Computed values

formula & symmetry & case & theory & remark & result \\
\hline
HgZnC2O6 & R-3, no. 148 & - & revPBE & - & directionally averaged hole effective mass (harmonic mean) 1.892 m₀ \\
KLiTa2O6 & Cmmm, no. 65 & - & PBEsol & doubtful & directionally averaged hole effective mass (harmonic mean) 1.534 m₀ \\
ScNaF4 & R-3m, no. 166 & - & PBE & doubtful & directionally averaged hole effective mass (harmonic mean) 2.774 m₀ \\
Zn2HfSnO6 & R3, no. 146 & at 4 GPa & GLLB-SC & doubtful & directionally averaged hole effective mass (harmonic mean) 4.320 m₀ \\
TiGeSiN4 & Pm, no. 6 & - & PBE & - & directionally averaged hole effective mass (harmonic mean) 1.123 m₀ \\
YGaInN3 & P3m1, no. 156 & on the lattice of YScInN3 & PBEsol & - & directionally averaged hole effective mass (harmonic mean) 0.652 m₀ \\
Hf2ZrS6 & - & two-dimensional structure, -1% biaxial strain in its plane & PBEsol & - & directionally averaged hole effective mass (harmonic mean) 0.235 m₀; energy relative to the unstrained structure 2.514 meV per atom; average in-plane stress σ2D (+ tensile, − compressive) -1.020 N/m \\
Ca3AsPO8 & R3m, no. 160 & - & PBEsol & doubtful & directionally averaged hole effective mass (harmonic mean) 2.332 m₀ \\